- C3H7CdNO6 [No. 33]: r2SCAN+rVV10 formation energy -0.91 eV/atom
- Pd3CuAu2 [Cmmm]: DFT-r2SCAN formation energy -0.09 eV/atom
- Ba2Zn3Ga [No. 8]: DFT-r2SCAN formation energy -0.30 eV/atom
- Ca3Y5Se8 [No. 166]: DFT-r2SCAN formation energy -2.11 eV/atom
- Pd2AuSn2 [No. 156]: DFT-r2SCAN formation energy -0.36 eV/atom
- Tl2AgNbS4 [No. 70]: r2SCAN+rVV10 formation energy -0.69 eV/atom
- MgZn [No. 51]: DFT-r2SCAN formation energy -0.08 eV/atom; vs observed: MgZn (phase not stated): formation enthalpy -17.6 kJ/mol
- Fr2RbAsF6 [Fm-3m]: DFT-r2SCAN formation energy -2.65 eV/atom
- BiMnO4 [Cmmm]: r2SCAN+U formation energy -1.41 eV/atom
- FeCoIr2 [No. 123]: DFT-r2SCAN formation energy -0.06 eV/atom
- Hg2SnCl2 [No. 166]: r2SCAN+rVV10 formation energy -0.57 eV/atom
- TbRhZn [No. 62]: DFT-r2SCAN formation energy -0.78 eV/atom
- Y3Ir4P4 [Immm]: DFT-r2SCAN formation energy -1.27 eV/atom
- KCoFe(PO4)2 [No. 14]: r2SCAN+U formation energy -2.25 eV/atom
- BaYPd4In2 [No. 187]: DFT-r2SCAN formation energy -0.77 eV/atom
- C18H10BrFNNiS10 [No. 1]: r2SCAN+rVV10 formation energy 0.03 eV/atom
- Sr2Mg6RhIr [Fm-3m]: DFT-r2SCAN formation energy -0.26 eV/atom
- C12H16B2Mg [P21/c]: r2SCAN+rVV10 formation energy -0.09 eV/atom
- HfFeIr [Imma]: DFT-r2SCAN formation energy -0.65 eV/atom
- Ce3NiS6 [No. 36]: DFT-r2SCAN formation energy -1.90 eV/atom
- BaMg4AgIn2 [No. 166]: DFT-r2SCAN formation energy -0.22 eV/atom
- CaLaNi17 [No. 160]: DFT-r2SCAN formation energy -0.08 eV/atom
- Zr3In7 [C2/m]: DFT-r2SCAN formation energy -0.36 eV/atom
- Np2O2Cl5 [Cmmm]: r2SCAN+rVV10 formation energy -2.41 eV/atom
- LiAgBr3 [No. 9]: r2SCAN+rVV10 formation energy -0.85 eV/atom
- Hf4Fe3Al16 [No. 123]: DFT-r2SCAN formation energy -0.31 eV/atom
- Cs4AgI3 [No. 65]: r2SCAN+rVV10 formation energy -1.26 eV/atom
- Rb4RuO4 [No. 12]: DFT-r2SCAN formation energy -1.36 eV/atom
- MgIr2Sn2 [No. 59]: DFT-r2SCAN formation energy -0.37 eV/atom
- Ti5Nb5Sn6 [No. 38]: DFT-r2SCAN formation energy -0.27 eV/atom
- C16H18S2 [P-1]: r2SCAN+rVV10 formation energy -0.04 eV/atom
- Li2FeI4 [P-42m]: r2SCAN+U+rVV10 formation energy -0.94 eV/atom